First-principles data

Calculations on the recoil ejection of HfBr from the surface of monoclinic HfO₂(1̄11), initially bare, with 0.8 HBr per nm² added (whole HfBr group kicked away from the surface along its normal, ligands shared with neighbours included, 6 Hf-O and 2 Br-Hf surface bonds, Hf 2.03 Å below the topmost atom, 1.31 nm² slab cell at 0 K) with r2SCAN (remark: not checked against measurements) yield a frozen-atom removal energy (to take neutral HfBr far away with every atom frozen) of 23.80 eV.
Calculations on the recoil ejection of Cl from the surface of initially clean Cu(110) with 11.2 Cl atoms added per nm² (momentum imparted along the outward normal to the topmost atom, Cl, held to the surface by 2 Cl-Cu bonds, 0.72 nm² surface cell at 0 K) with r2SCAN (remark: this method missed its lab check on differences between elements' cohesive energies) yield a frozen-atom removal energy (to take neutral Cl far away with every atom frozen) of 3.52 eV.
With PBEsol on r2SCAN geometries, we obtain for the recoil ejection of O from the surface of fluorinated rutile SnO2(110), with 4.7 terminal F and 4.7 bridging F per nm² (kick along the outward normal to the O atom, which has 3 O-Sn bonds to the surface and lies 2.02 Å below the highest atom, 1.29 nm² cell at 0 K) (remark: not checked against measurements) a frozen-atom removal energy (to take neutral O far away with every atom frozen) of 7.12 eV.
With HSE06 on r2SCAN geometries, we obtain for the recoil ejection of H from the surface of HCl-modified Si(100) (0.8 HCl nm⁻² added to the bare p(2×2) buckled-dimer surface) (outward normal impulse on the hydrogen atom, bound to 1 surface silicon atom and recessed 0.49 Å from the highest atom, 1.18 nm² simulation cell at 0 K) (remark: the same calculation in r2SCAN missed its lab check on differences between elements' cohesive energies) a frozen-atom removal energy (to take neutral H far away with every atom frozen) of 3.47 eV.
Calculations on the recoil ejection of SiF2 from the surface of non-crystalline SiO₂ with free OH, rearranged, then with added HF at an areal density of 5.5 nm⁻² (SiF₂ launched as a whole along the outward normal, its Si having 2 bonds to surface O and lying 2.10 Å below the outermost atom, 1.45 nm² surface cell, T = 0 K) with PBEsol on r2SCAN geometries (remark: not checked against measurements; a learned potential made the glass) yield a frozen-atom removal energy (to take neutral SiF2 far away with every atom frozen) of 10.53 eV.
With HSE06 on r2SCAN geometries, we obtain for the recoil ejection of GeF from the surface of HF-modified Ge(100) (1.6 HF nm⁻² added to the bare p(2×2) buckled-dimer surface) (GeF group with 3 Ge–Ge bonds to the solid and its Ge at 1.68 Å below the outermost atom, launched as a whole along the outward normal, 1.28 nm² surface cell, T = 0 K) (remark: the same calculation in r2SCAN missed its lab check on differences between elements' cohesive energies) a frozen-atom removal energy (to take neutral GeF far away with every atom frozen) of 5.07 eV.
With RPBE on r2SCAN geometries, we obtain for the recoil ejection of AlF from the surface of initially clean Al(111) with 4.8 F atoms added per nm² (AlF launched as a whole along the outward normal, its Al having 3 bonds to surface F and lying 1.63 Å below the outermost atom, 0.83 nm² surface cell, T = 0 K) (remark: the same calculation in r2SCAN missed its lab check on differences between elements' cohesive energies) a frozen-atom removal energy (to take neutral AlF far away with every atom frozen) of 5.45 eV.
With r2SCAN+rVV10 on r2SCAN geometries, we obtain for the recoil ejection of H from the surface of H-terminated Si₀.₅Ge₀.₅(100)-(2×1) (one H per dimer atom) after addition of 3.3 HCl per nm² (outward normal impulse on the hydrogen atom, bound to 1 surface germanium atom and recessed 2.10 Å from the highest atom, 1.22 nm² simulation cell at 0 K) (remark: not checked against measurements) a frozen-atom removal energy (to take neutral H far away with every atom frozen) of 3.20 eV.
Calculations on the recoil ejection of C from the surface of freestanding graphene (outward normal kick, outermost C site with 3 C-C bonds to the surface, 3.91 nm² surface cell at 0 K) with RPBE on r2SCAN geometries (remark: the same calculation in r2SCAN missed its lab check on differences between elements' cohesive energies; may be of another electronic state than r2SCAN's) yield a frozen-atom removal energy (to take neutral C far away with every atom frozen) of 14.99 eV.
Calculations on the recoil ejection of GaF from the surface of GaN(101̄0) with every top-layer Ga capped by one F and every top-layer N capped by one H (GaF launched as a whole along the outward normal, its Ga having 3 bonds to surface N and lying 1.60 Å below the outermost atom, 0.99 nm² surface cell, T = 0 K) with r2SCAN (remark: not checked against measurements) yield a frozen-atom removal energy (to take neutral GaF far away with every atom frozen) of 6.73 eV.
Calculations on the recoil ejection of H2O from the surface of rearranged amorphous Al₂O₃ with OH, then modified by adding 5.4 HF per nm² (non-covalently held H₂O, kicked as one body along the outward surface normal, O depth 0.96 Å from the topmost atom, 1.11 nm² cell, 0 K) with PBEsol on r2SCAN geometries (remark: not checked against measurements; a learned potential made the glass) yield a frozen-atom removal energy (to take neutral H2O far away with every atom frozen) of 1.25 eV.
Calculations on the recoil ejection of Si(OH) from the surface of amorphous Si2N2O with 1.7 NH2, 3.4 OH and 3.4 NH per nm² (kick along the outward normal to the group Si(OH) as a whole, which has 1 Si-O and 2 Si-N bonds to the surface and whose Si lies 2.26 Å below the highest atom, 1.18 nm² cell at 0 K) with r2SCAN (remark: not checked against measurements; a learned potential made the glass) yield a frozen-atom removal energy (to take neutral Si(OH) far away with every atom frozen) of 13.70 eV.
Calculations on the recoil ejection of Sr from the surface of bare tetragonal SrTiO3(001), TiO2-ended (Sr recoil perpendicular to and away from the surface, site 1.85 Å below the outermost atom, 12 Sr–O surface bonds, cell area 1.21 nm², 0 K) with r2SCAN (remark: not checked against measurements) yield a frozen-atom removal energy (to take neutral Sr far away with every atom frozen) of 10.95 eV.
With r2SCAN+rVV10 on r2SCAN geometries, we obtain for the recoil ejection of Ga from the surface of bare GaAs(110) (kick along the outward normal to the Ga atom, which has 3 Ga-As bonds to the surface and lies 0.66 Å below the highest atom, 1.35 nm² cell at 0 K) (remark: not checked against measurements) a frozen-atom removal energy (to take neutral Ga far away with every atom frozen) of 5.96 eV.
Calculations on the recoil ejection of F from the surface of rearranged amorphous InGaZnO₄ with OH, then modified by replacing OH with F (1.7 per nm²) (outward normal impulse on the fluorine atom, bound to 1 surface indium atom and recessed 0.55 Å from the highest atom, 1.16 nm² simulation cell at 0 K) with HSE06 on r2SCAN geometries (remark: not checked against measurements; a learned potential made the glass) yield a frozen-atom removal energy (to take neutral F far away with every atom frozen) of 5.09 eV.
Calculations on the recoil ejection of O from the surface of rearranged form of bare β-Ga2O3(010) (kick 50° from the outward normal at a random open azimuth to the O atom, which has 2 O-Ga bonds to the surface and is outermost, 1.37 nm² cell at 0 K) with HSE06 on r2SCAN geometries (remark: not checked against measurements) yield a frozen-atom removal energy (to take neutral O far away with every atom frozen) of 6.22 eV.
Calculations on the recoil ejection of O from the surface of rearranged form of fluorinated wurtzite ZnO(10-10), with F (kick 50° from the outward normal at a random open azimuth to the O atom, which has 3 O-Zn bonds to the surface and lies 1.73 Å below the highest atom, 1.34 nm² cell at 0 K) with r2SCAN+rVV10 on r2SCAN geometries (remark: not checked against measurements) yield a frozen-atom removal energy (to take neutral O far away with every atom frozen) of 6.77 eV.
Calculations on the recoil ejection of AlF from the surface of AlN(0001), with three F for every four top Al atoms (kick along the outward normal to the group AlF as a whole with ligands that it shared with its neighbours, which has 3 Al-N and 1 F-Al bonds to the surface and whose Al lies 1.81 Å below the highest atom, 1.00 nm² cell at 0 K) with r2SCAN (remark: not checked against measurements) yield a frozen-atom removal energy (to take neutral AlF far away with every atom frozen) of 10.10 eV.
Calculations on the recoil ejection of F from the surface of fluorinated m-ZrO₂(1̄11) slab with F coverage of 18.0 nm⁻² (25° off-normal (outward) kick at a random open azimuth on the outermost F atom, surface bond count 1 (F-Zr), 1.33 nm² surface cell at 0 K) with r2SCAN (remark: not checked against measurements) yield a frozen-atom removal energy (to take neutral F far away with every atom frozen) of 6.61 eV.
With HSE06 on r2SCAN geometries, we obtain for the recoil ejection of MoO from the surface of monolayer of MoS2, then modified (S replaced by 2 O: 2.9 per nm²) (outward-normal kick to the whole MoO group, 1 Mo-S and 3 Mo-O bonds to the surface, Mo 1.53 Å below the highest atom, 1.40 nm² cell, 0 K) (remark: not checked against measurements) a frozen-atom removal energy (to take neutral MoO far away with every atom frozen) of 9.88 eV.
Calculations on the recoil ejection of WH from the surface of initially clean W(110) with 1.2 H atoms added per nm² (kick along the outward normal to the group WH as a whole with ligands that it shared with its neighbours, which has 10 W-W and 2 H-W bonds to the surface and whose W lies 1.10 Å below the highest atom, 0.85 nm² cell at 0 K) with PBEsol on r2SCAN geometries (remark: the same calculation in r2SCAN missed its lab check on differences between elements' cohesive energies) yield a frozen-atom removal energy (to take neutral WH far away with every atom frozen) of 12.06 eV.
Calculations on the recoil ejection of N from the surface of free monolayer of h-BN (kick along the outward normal to the N atom, which has 3 N-B bonds to the surface and is outermost, 4.06 nm² cell at 0 K) with PBEsol on r2SCAN geometries (remark: not checked against measurements) yield a frozen-atom removal energy (to take neutral N far away with every atom frozen) of 13.56 eV.
With r2SCAN, we obtain for the recoil ejection of O from the surface of bare (110)-oriented IrO₂ surface (momentum imparted along the outward normal to the topmost atom, O, held to the surface by 2 O-Ir bonds, 1.20 nm² surface cell at 0 K) (remark: not checked against measurements; r2SCAN probably overstates the slab's magnetism) a frozen-atom removal energy (to take neutral O far away with every atom frozen) of 5.59 eV.
Calculations on the recoil ejection of P from the surface of bare (110)-oriented GaP surface (P recoil perpendicular to and away from the surface, site 2.13 Å below the outermost atom, 4 P–Ga surface bonds, cell area 1.25 nm², 0 K) with HSE06 on r2SCAN geometries (remark: not checked against measurements) yield a frozen-atom removal energy (to take neutral P far away with every atom frozen) of 7.22 eV.